HSE06 gives an O vacancy near the Al2O3/cation-terminated In0.5Ga0.5As(001) interface (0.0 Å into the amorphous Al2O3 from interface 2, the lower cation-terminated (001) face of In0.5Ga0.5As against Al2O3, at a site bonded to 1 Al + 1 Ga + 1 In) (remark: one site in one model; one charge is only metastable; not converged with the cell's size; a lower structure may be missing; this method missed its lab check) an E(+2/0) − E_V, with E_V of In0.5Ga0.5As of 0.98 eV, an E_CBM(In0.5Ga0.5As) − ε(+2/0) of -0.46 eV, an ε(+2/0) − E_VBM, a-Al2O3 of 2.91 eV and a depth of the (+2/0) defect level below the conduction band edge of amorphous Al2O3 of 2.53 eV.